Computed values

a-Si3N4 surface bearing 4.3 NH2 groups and 4.3 NH groups per nm², reaction N-[C4H8O]* + Ru(EtCp)(dmpd) → N-Ru(EtCp)* + [C4H8O]dmpd* (Ru(EtCp)(dmpd) = (2,4-dimethylpentadienyl)(ethylcyclopentadienyl)ruthenium) at a full inhibitor layer of butanal (bound by butanal → C4H8O*; 0.9 per nm²), cell footprint 1.16 nm² / HSE06-D3(BJ)//r2SCAN+rVV10 (remark: not checked against measurements; from a constrained structure, not a true saddle; its edge-sharing tetrahedra may be unusually reactive; one patch of a glass that a learned potential made; the slab has a lower form) / transition-state energy (relative to the separated reactants): 5.71 eV
a single Si adatom on bare θ-TaN(0001), ending in Ta / rev-vdW-DF2 / distance to the nearest Ta atom (at its lowest site): 2.58 Å / height above the clean surface's outermost atom (at its lowest site): 1.94 Å / Bader charge (at its lowest site): -0.62 e / magnitude of its Hirshfeld spin moment (at its lowest site): 0.00 μB
gaseous P(NH2)3, name: triaminophosphine / binary-encounter-Bethe (BEB) theory on Hartree-Fock orbitals with an ωB97M-V threshold (remark: not checked against measurements) / total electron-impact ionization cross section at 70 eV: 10.9 Å² / total electron-impact ionization cross section at 100 eV: 10.7 Å² / total electron-impact ionization cross section at 200 eV: 8.52 Å² / total electron-impact ionization cross section at 500 eV: 5.01 Å² / total electron-impact ionization cross section at 1000 eV: 3.04 Å²
Al(CH3CH(CH2)CH3)(acac) adsorbed on Al/Ir-terminated IrAl(110), acac: acetylacetonate / r2SCAN+rVV10//rev-vdW-DF2 (remark: the same calculation in rev-vdW-DF2 missed its lab check) / formation energy (against Al(s), CH4(g), H2O(g) and H2(g)): 4.05 eV
the aqueous cleavage of the Si-N bond of Si(OH)3-N(CH3)2 (a cluster model of SiCN) by acid hydrolysis with H3O⁺, 3 further explicit waters, etchant at 1 mol/L, an alternative to the lowest path found, associative path / r2SCAN-D4/SMD//B3LYP-D4 (remark: this method missed its lab check; ωB97M-V's Si-N barriers are far below those from measured etch rates) / Gibbs energy barrier at 25 °C (largest rise from the reactants or any minimum reached first): 31.9 kJ/mol
amorphous InGaZnO_x (In/Ga/Zn molar ratio 3/2/1), O atom (bonded to 2 In and 1 Ga at 1.82 to 2.22 Å), pristine, quenched model 2 / HSE06 on r2SCAN geometries (remark: such values missed their lab check; a learned potential made the glass) / quadrupole coupling C_Q of ¹⁷O: 4.83 MHz
clean platinum (111) surface, reaction [C4H9S]* + MoO2Cl2 → Cl* + [C4H9S]MoO2Cl at a full inhibitor layer of butanethiol (bound by BuSH → C4H9S* + ½ H2; 5.4 per nm²), less one molecule per cell,, cell footprint 1.67 nm² / rev-vdW-DF2//r2SCAN+rVV10 (remark: not checked against measurements; from a constrained structure, not a true saddle; the products lie above the transition state; the top may be a constrained point on the way into the layer) / transition-state energy (relative to the separated reactants): -0.01 eV
fluorinated rutile TiO2(110), with 5.2 terminal F and 5.2 bridging F per nm², etch step *TiF + *O + HF(g) + HF(g) → *TiF-F + *O-H + HF(g) (HF splitting its H-F bond over TiF and O, with a second HF as the proton's relay), 1.15 nm² cell / HSE06-D3(BJ)//r2SCAN+rVV10 (remark: not checked against measurements; sensitive to the slab's thickness; the surface is metastable, as it has a lower form) / activation barrier (from the adsorbed state): 1.54 eV / transition-state energy (relative to the separated reactants): 0.94 eV / reverse barrier (from the adsorbed products): 0.38 eV
methylated amorphous SiO2 (a model of SiOCH), with 2.8 Si-CH3 and 1.4 OH per nm², reaction O-H* + Mo(cht)(CO)3 → O-Mo(CO)3(cht·H)* (Mo(cht)(CO)3 = tricarbonyl(cycloheptatriene)molybdenum), 1.45 nm² cell / r2SCAN+rVV10 (remark: a structure isn't fully relaxed; one patch of a glass that a learned potential made; the slab may have a lower form) / length of the new H-C bond in the product: 1.09 Å / length of the new Mo-O bond in the product: 2.10 Å
gaseous TiF3(NH2), name: amidotrifluorotitanium / r2SCAN-D4//ωB97X-D3(BJ) (remark: not checked against measurements) / vertical ionization energy: 10.65 eV / adiabatic ionization energy: 9.96 eV / vertical electron affinity: 0.27 eV / adiabatic electron affinity: 0.70 eV / anion vertical detachment energy: 1.37 eV
amorphous InGaZnO_x (In/Ga/Zn molar ratio 1/3/6), O atom (bonded to 1 Ga and 2 Zn; 3.02 Å from the defect) at an O vacancy holding one H (charge +1; as H on metal; the missing O was bonded to 2 Ga and 2 Zn; nearest metals Ga at 1.9 Å, Zn at 2.1 Å, Zn at 2.5 Å, Ga at 3.0 Å and Zn at 3.1 Å) / LAK on r2SCAN geometries (remark: such values missed their lab check; a learned potential made the glass) / quadrupole coupling C_Q of ¹⁷O: 5.21 MHz
aqueous [Ce(C2H4NO2)2(H2O)5]⁺, tricapped trigonal prismatic, doublet, ligand bound by 2 amine N and 2 carboxyl O; ligand, in any protonation state: glycinate / ωB97M-V/SMD//B3LYP-D4 with no outer waters / intrinsic atomic orbital charge on Ce: 1.36 e / mean intrinsic atomic orbital charge per glycinate ligand: -0.56 e / mean intrinsic atomic orbital charge per water ligand: 0.15 e / intrinsic atomic orbital charge on the most positive H: 0.426 e / spin population on Ce: 1.01